Computed values

## AuIn24As7Se48 in P1
r2SCAN+rVV10 results
mass density: 5.53 g/cm3
decomposition energy (negative if stable): 49 meV per atom
E_coh: 3.22 eV atom⁻¹
DOS at the Fermi level: 0.00 per eV per atom

## yavapaiite-type BaTiP2O8
r2SCAN meta-GGA results
mass density: 3.74 g/cm3
decomposition energy (negative if stable): -33 meV per atom
E_coh: 5.97 eV atom⁻¹